Computed values

compound	space group	method	result
AgScZrSe4	Imma	r2SCAN+rVV10	rms displacement at 298 K (Zr, a) 0.106 Å; rms displacement at 298 K (Zr, b) 0.128 Å; rms displacement at 298 K (Zr, c) 0.110 Å; rms displacement at 298 K (Se, a) 0.105 Å; rms displacement at 298 K (Se, b) 0.110 Å; rms displacement at 298 K (Se, c) 0.104 Å
La4N2Te2Se	C2/m	r2SCAN+rVV10	rms displacement at 298 K (La, a) 0.087 Å; rms displacement at 298 K (La, b) 0.085 Å; rms displacement at 298 K (La, c) 0.091 Å; rms displacement at 298 K (N, a) 0.087 Å; rms displacement at 298 K (N, b) 0.092 Å; rms displacement at 298 K (N, c) 0.099 Å
orthorhombic GdCuO3	Pnma	DFT (r2SCAN)	rms displacement at 298 K (O, a) 0.090 Å; rms displacement at 298 K (O, b) 0.072 Å; rms displacement at 298 K (O, c) 0.075 Å
triclinic Ca4TiN4	P-1	DFT (r2SCAN)	rms displacement at 298 K (Ca, a) 0.082 Å; rms displacement at 298 K (Ca, b) 0.084 Å; rms displacement at 298 K (Ca, c) 0.086 Å; rms displacement at 298 K (Ti, a) 0.061 Å; rms displacement at 298 K (Ti, b) 0.062 Å; rms displacement at 298 K (Ti, c) 0.064 Å
orthorhombic Ba2CaBi2	Cmc21	r2SCAN+rVV10	rms displacement at 298 K (Bi, a) 0.111 Å; rms displacement at 298 K (Bi, b) 0.127 Å; rms displacement at 298 K (Bi, c) 0.147 Å
hexagonal Sm3MnGaS7	P63	DFT (r2SCAN)	rms displacement at 298 K (S, c) 0.090 Å; rms displacement at 298 K (S, perpendicular to c) 0.090 Å
monoclinic KNH2	P21/m	r2SCAN+rVV10	rms displacement at 298 K (K, a) 0.149 Å; rms displacement at 298 K (K, b) 0.151 Å; rms displacement at 298 K (K, c) 0.161 Å; rms displacement at 298 K (N, a) 0.165 Å; rms displacement at 298 K (N, b) 0.152 Å; rms displacement at 298 K (N, c) 0.157 Å
trigonal Rb2GeF6	-	DFT (r2SCAN)	rms displacement at 298 K (Rb, c) 0.149 Å; rms displacement at 298 K (Rb, perpendicular to c) 0.126 Å; rms displacement at 298 K (Ge, c) 0.117 Å; rms displacement at 298 K (Ge, perpendicular to c) 0.102 Å; rms displacement at 298 K (F, c) 0.151 Å; rms displacement at 298 K (F, perpendicular to c) 0.136 Å